First-principles data

RPBE//rev-vdW-DF2 run on conversion of adsorbed HCOOH to adsorbed HCOO plus adsorbed hydrogen on Ru(0001) covered beforehand by 1.3 hfac per nm², 1.59 nm² cell, hfac: hexafluoroacetylacetonate (remark: any barrier to entering the layer is left out) finished: energy of the activated complex relative to the reactant in the gas phase = 0.25 eV
r²SCAN+rVV10//rev-vdW-DF2 run on the reaction Ir(C2H4)2(Cp)* → Ir(cyclo[CCHCHCHCH])(C2H4)2* + H* on Ir(111) precovered with 1.2 (Cp) per nm², 1.61 nm² cell (remark: the same calculation in rev-vdW-DF2 missed its lab check on clean surfaces' barriers; any barrier to entering the layer is left out) finished: energy of the activated complex relative to the reactant in the gas phase = -0.90 eV
optB88-vdW//rev-vdW-DF2 run on CH3OH* dissociation to CH3O* + H* on N(CH3)2/Mo(321) with 3.6 N(CH3)2 species/nm², 1.11 nm² cell (remark: the same calculation in rev-vdW-DF2 missed its lab check on clean surfaces' barriers; any barrier to entering the layer is left out) finished: energy of the activated complex relative to the reactant in the gas phase = -0.18 eV
r²SCAN+rVV10//rev-vdW-DF2 run on reaction chd* → cyclo[CH2CHCHCHCHCH]* + H* on Rh(111) precovered with 1.3 hfac per nm², 1.57 nm² cell, chd: 1,3-cyclohexadiene, hfac: hexafluoroacetylacetonate (remark: the same calculation in rev-vdW-DF2 missed its lab check on clean surfaces' barriers; any barrier to entering the layer is left out; the slab's lower magnetic state isn't used) finished: energy of the activated complex relative to the reactant in the gas phase = -2.81 eV